Calculations on Bi1 Cu3 Se4 (#121) with PET-OMat-S (machine-learned potential) yield a V/N of 23.9 A^3/atom.
Calculations on Ca1 Ge1 Hg1 (#186) with HSE06 (remark: doubtful: it includes the strain energy of another functional's geometry) yield a total energy with respect to the P63/mmc structure of -31.72 meV/atom.